crystal, space group, system, method, result
stannite CZGeS, -, osmium-for-copper substitution (Os_Cu), "the study of a defect (r2SCAN, against HSE06's band edges)", "defect formation energy E_f (EF at midgap, most favorable chemical potentials) 3.41 eV"
monoclinic N6 Ta3 Y1, "P21/m, No. 11", nickel at an interstitial site (Ni_i), "the study of a defect (r2SCAN, against HSE06's band edges)", "defect formation energy E_f (EF at midgap, most favorable chemical potentials) 1.18 eV; energy to form the interstitial from its elemental reservoir at a mid-gap Fermi level 1.18 eV"
wurtzite-stannite Cu2HgGeS4, -, oxygen at an interstitial site (O_i), "the study of a defect (r2SCAN, against HSE06's band edges)", "defect formation energy E_f (EF at midgap, most favorable chemical potentials) 2.37 eV; energy to form the interstitial from its elemental reservoir at a mid-gap Fermi level -0.24 eV"
alpha-dibismuth trimolybdenum dodecaoxide, -, silver at an interstitial site (Ag_i), "the study of a defect (r2SCAN, against HSE06's band edges)", "defect formation energy E_f (EF at midgap, most favorable chemical potentials) -0.34 eV; energy to form the interstitial from its elemental reservoir at a mid-gap Fermi level -0.34 eV"
chalcopyrite silver indium disulfide, "I-42d, No. 122", tungsten-for-silver substitution (W_Ag), "the study of a defect (r2SCAN, against HSE06's band edges)", "defect formation energy E_f (EF at midgap, most favorable chemical potentials) 3.84 eV"
InGaN2, I-42d, Mg on Ga's site, "the study of a defect (r2SCAN, against HSE06's band edges)", "defect formation energy E_f (EF at midgap, most favorable chemical potentials) 1.25 eV"
Al4GeO8, C2/m, interstitial Li, "the study of a defect (r2SCAN, against HSE06's band edges, with one trapped carrier's self-interaction removed)", "defect formation energy E_f (EF at midgap, most favorable chemical potentials) 0.49 eV; energy to form the interstitial from its elemental reservoir at a mid-gap Fermi level -2.05 eV"
orthorhombic As4 Cd2 Ge1, "Pnma, No. 62", neon at an interstitial site (Ne_i), "the study of a defect (r2SCAN, against HSE06's band edges)", "defect formation energy E_f (EF at midgap, most favorable chemical potentials) 0.92 eV; energy to form the interstitial from its elemental reservoir at a mid-gap Fermi level 0.92 eV"
orthorhombic Bi2 Mo1 O6, "Aea2, No. 41", sodium at an interstitial site (Na_i), "the study of a defect (r2SCAN, against HSE06's band edges, with one trapped carrier's self-interaction removed)", "defect formation energy E_f (EF at midgap, most favorable chemical potentials) 0.99 eV; energy to form the interstitial from its elemental reservoir at a mid-gap Fermi level -1.18 eV"
trigonal Bi1 Mg3 Sb1, "P3m1, No. 156", hydrogen at an interstitial site (H_i), "the study of a defect (r2SCAN, against HSE06's band edges)", "defect formation energy E_f (EF at midgap, most favorable chemical potentials) 1.72 eV"
Sr2Al2O5, #46, bismuth on the aluminum site, "the study of a defect (r2SCAN, against HSE06's band edges)", "defect formation energy E_f (EF at midgap, most favorable chemical potentials) 0.77 eV"
monoclinic Ga1 Mg2 N4 Sb1, "Pc, No. 7", manganese-for-magnesium substitution (Mn_Mg), "the study of a defect (r2SCAN, against HSE06's band edges)", "defect formation energy E_f (EF at midgap, most favorable chemical potentials) 1.58 eV"